{"compound": "BaSb2O6", "space_group": "P4/mmm", "system": "-2% biaxial strain in the (001) plane", "method": "DFT-r2SCAN", "minimum optical phonon frequency ω_min at the Γ point (imaginary modes negative) [cm^-1]": 124.2}
{"compound": "SnBrI", "space_group": "C2/m", "method": "r2SCAN+rVV10", "minimum optical phonon frequency ω_min at the Γ point (imaginary modes negative) [cm^-1]": 27.17}
{"compound": "In2Ga2S3Se", "space_group": "R3m", "method": "SevenNet-0+D3(BJ) (machine-learned potential)", "minimum optical phonon frequency ω_min at the Γ point (imaginary modes negative) [cm^-1]": 18.76}
{"compound": "PtCu3", "space_group": "Pm-3m", "system": "+3% uniaxial strain along [110], other dimensions held", "method": "BLYP", "minimum optical phonon frequency ω_min at the Γ point (imaginary modes negative) [cm^-1]": 95.40}